- C2ScTa (R-3m), (11-20) face, 9.5 Å film: PBEsol mean distance to the nearest neighbour 2.132 Å, distance between the film's outermost nuclei 7.885 Å, shortest distance between two atoms 2.039 Å
- ilmenite-type LiO3Ta (R-3), (11-20) face, 5.3 Å film: PBE mean distance to the nearest neighbour 1.913 Å, distance between the film's outermost nuclei 4.478 Å, shortest distance between two atoms 1.828 Å
- CSi (Cm), (010) face, 5.8 Å film: PBEsol mean distance to the nearest neighbour 1.652 Å, distance between the film's outermost nuclei 6.532 Å, shortest distance between two atoms 1.388 Å
- S2Se2SiSn (Pm), 2D slab, 1 layer: PBE+D3(BJ) mean distance to the nearest neighbour 2.441 Å, height between the outermost atoms 2.970 Å, lattice constant a 3.554 Å, lattice constant b 6.208 Å
- In2N5Sc3, thin (100)-oriented layer, about 9 Å thick ({211} on the underlying cubic axes), with Ga for the outermost Sc: PBEsol mean distance to the nearest neighbour 2.035 Å, height between the outermost atoms 8.184 Å, distance from a replaced site to the nearest atom of the rest of the film 1.896 Å
- Mo3Ti2 (C2/m), (100) face, 6.3 Å film: PBEsol mean distance to the nearest neighbour 2.557 Å, distance between the film's outermost nuclei 4.729 Å, shortest distance between two atoms 2.474 Å
- GaAl2AsSb2 (P3m1), (11-20) surface, 4.3 Å film: PBE mean distance to the nearest neighbour 2.536 Å, distance between the film's outermost nuclei 2.917 Å, shortest distance between two atoms 2.421 Å
- AsSbSiZn (R3m), (11-20) face, 8.2 Å film: PBEsol mean distance to the nearest neighbour 2.398 Å, distance between the film's outermost nuclei 6.893 Å, shortest distance between two atoms 2.258 Å
- Nb2S3Te (Pmn21), 2D slab, 2 layers: PBE+D3(BJ) mean distance to the nearest neighbour 2.513 Å, height between the outermost atoms 10.04 Å, mean spacing of the layers 6.402 Å
- AgCrS2 (R3m), (11-20) face, 5.3 Å film: PBE mean distance to the nearest neighbour 2.344 Å, distance between the film's outermost nuclei 3.796 Å, shortest distance between two atoms 2.295 Å
- T′-La2CuO4 (I4/mmm), (100) surface, 7.9 Å film: PBEsol mean distance to the nearest neighbour 2.133 Å, distance between the film's outermost nuclei 6.050 Å, shortest distance between two atoms 1.869 Å
- Si4TiZr (Amm2), (010) face, 3.6 Å film: PBEsol mean distance to the nearest neighbour 2.436 Å, distance between the film's outermost nuclei 2.769 Å, shortest distance between two atoms 2.362 Å
- TiO2 (Pnma), (010) surface, 5.6 Å film: PBEsol mean distance to the nearest neighbour 1.807 Å, distance between the film's outermost nuclei 4.963 Å, shortest distance between two atoms 1.803 Å
- Ge2SSe (P21/m), 2D slab, 1 layer: rev-vdW-DF2 mean distance to the nearest neighbour 2.468 Å, height between the outermost atoms 2.504 Å, lattice constant a 3.830 Å, lattice constant b 4.291 Å
- tetragonal O2Zr, (100) face, 5.4 Å film: PBE mean distance to the nearest neighbour 2.063 Å, distance between the film's outermost nuclei 4.008 Å, shortest distance between two atoms 2.023 Å
- CSi3 (P3m1), (11-20) face, 3.4 Å film: PBE mean distance to the nearest neighbour 1.911 Å, distance between the film's outermost nuclei 2.722 Å, shortest distance between two atoms 1.770 Å
- GeO4Si (P21/c), (001) face, 9.4 Å film: PBEsol mean distance to the nearest neighbour 1.732 Å, distance between the film's outermost nuclei 8.795 Å, shortest distance between two atoms 1.639 Å
- CNTaZr (P3m1), (11-20) face, 6.3 Å film: PBE mean distance to the nearest neighbour 2.116 Å, distance between the film's outermost nuclei 4.833 Å, shortest distance between two atoms 2.050 Å
- Ag, (0001) film, about 7 Å thick, with Cu for the outermost Ag: PBEsol mean distance to the nearest neighbour 2.655 Å, height between the outermost atoms 4.166 Å, distance from a replaced site to the nearest atom of the rest of the film 2.655 Å
- InGa2N3 (Cmc21), (100) surface, 5.0 Å film: PBEsol mean distance to the nearest neighbour 1.903 Å, distance between the film's outermost nuclei 3.562 Å, shortest distance between two atoms 1.837 Å
- HfSe4Zr (P21/m), (010) face, 5.9 Å film: r2SCAN mean distance to the nearest neighbour 2.594 Å, distance between the film's outermost nuclei 4.532 Å, shortest distance between two atoms 2.543 Å
- AlN2Sc (R3m), (11-20) face, 11.5 Å film: r2SCAN mean distance to the nearest neighbour 1.919 Å, distance between the film's outermost nuclei 10.09 Å, shortest distance between two atoms 1.812 Å
- GeTiO4 (P-421m), (100) surface, 4.6 Å film: r2SCAN mean distance to the nearest neighbour 1.814 Å, distance between the film's outermost nuclei 4.093 Å, shortest distance between two atoms 1.803 Å
- AsCd2Cl (P3m1), (11-20) face, 6.7 Å film: PBE mean distance to the nearest neighbour 2.585 Å, distance between the film's outermost nuclei 5.144 Å, shortest distance between two atoms 2.534 Å
- Br2CsK (P-3m1), (11-20) face, 7.1 Å film: PBEsol mean distance to the nearest neighbour 3.223 Å, distance between the film's outermost nuclei 4.874 Å, shortest distance between two atoms 3.122 Å
- Hg4MgS5 (I-4m2), (100) face, 8.3 Å film: PBEsol mean distance to the nearest neighbour 2.459 Å, distance between the film's outermost nuclei 6.744 Å, shortest distance between two atoms 2.390 Å
- Co3Mn (Pm-3m), (111) face, 7.9 Å film: PBEsol (remark: doubtful) mean distance to the nearest neighbour 2.337 Å, distance between the film's outermost nuclei 5.856 Å, shortest distance between two atoms 2.290 Å
- AsCa4I2P (C2/m), (010) face, 6.5 Å film: PBE mean distance to the nearest neighbour 2.914 Å, distance between the film's outermost nuclei 4.446 Å, shortest distance between two atoms 2.670 Å
- Ga3PSb2 (I-4m2), (100) face, 6.3 Å film: PBE mean distance to the nearest neighbour 2.537 Å, distance between the film's outermost nuclei 4.931 Å, shortest distance between two atoms 2.379 Å
- α-Ta, (111) face, 4.7 Å film: PBEsol mean distance to the nearest neighbour 2.598 Å, distance between the film's outermost nuclei 3.323 Å, shortest distance between two atoms 2.542 Å
- TiAl3-type Ga3Ta, (100) face, 5.7 Å film: PBEsol mean distance to the nearest neighbour 2.692 Å, distance between the film's outermost nuclei 3.920 Å, shortest distance between two atoms 2.585 Å
- Au3AgIn (P3m1), (11-20) surface, 9.2 Å film: PBE mean distance to the nearest neighbour 2.792 Å, distance between the film's outermost nuclei 6.995 Å, shortest distance between two atoms 2.745 Å